At the optB88-vdW on rev-vdW-DF2 geometries level, an ordered monolayer of the thiol C12H26S (R-SH → RS* + ½ H2, R = dodecyl) on bare TiC(100) surface (remark: this kind of calculation missed its lab check) shows a packing density with the lowest energy per molecule (out of 3.57, 4.29 and 5.36) of 3.57 molecules/nm². According to BEEF-vdW on rev-vdW-DF2 geometries, an ordered monolayer of the alkyne C14H26 (R-C≡CH → RCC* + ½ H2, R = dodecyl) on pristine (111) facet of Au (remark: this kind of calculation missed its lab check; without the herringbone reconstruction) has a packing density with the lowest energy per molecule (out of 3.92, 4.58 and 5.49) of 5.49 molecules/nm². According to r²SCAN+rVV10 on rev-vdW-DF2 geometries, an ordered monolayer of the carboxylic acid C7HF5O2 (R-COOH → RCOO* + H*, R = pentafluorophenyl, H* on a surface anion) on pristine (110) surface of rutile TiO2 (remark: this kind of calculation missed its lab check; sensitive to the slab's thickness) has a packing density with the lowest energy per molecule (out of 2.09, 2.61 and 3.49) of 2.09 molecules/nm². According to rev-vdW-DF2, an ordered monolayer of the sulfonic acid C12H26O3S (R-SO3H → RSO3* + H*, R = dodecyl, H* on a surface anion) on clean β-Ga2O3(010) (remark: this kind of calculation missed its lab check) has a packing density with the lowest energy per molecule (out of 1.46, 2.91 and 4.37) of 1.46 molecules/nm². At the BEEF-vdW on rev-vdW-DF2 geometries level, an ordered monolayer of the phosphonic acid C8H19O3P (R-PO(OH)2 → RPO3H* + H*, R = octyl, H* on a surface anion) on bare hexagonal La2O3(0001) (remark: this kind of calculation missed its lab check; at one density or more, protons moved, so the layer isn't quite the equation's product; at one density or more, includes a rearrangement of the surface) shows a packing density with the lowest energy per molecule (out of 2.99, 3.74 and 4.99) of 3.74 molecules/nm². At the rev-vdW-DF2 level, an ordered monolayer of the phosphonic acid C6H7O3P (R-PO(OH)2 → RPO3* + H2, R = phenyl) on pristine (110) facet of Ta (remark: this kind of calculation missed its lab check) shows a packing density with the lowest energy per molecule (out of 3.72, 4.35 and 5.21) of 3.72 molecules/nm².